r2SCAN gives Li$_{2}$RhN (space group P$\bar{3}$m1, no. 164) a ΔH$_{f}$ of -0.3 eV per atom. r2SCAN predicts that VMoN$_{2}$ (space group P6$_{3}$/mmc, no. 194) has a ΔH$_{f}$ of -0.9 eV per atom.